With RPBE//rev-vdW-DF2, we obtain for the dissociation of adsorbed SiH₂Br into adsorbed SiH₂ and Br on Mo(110) (remark: not checked against measurements) a surface reaction energy ΔE, each adsorbate in its own cell of -0.93 eV.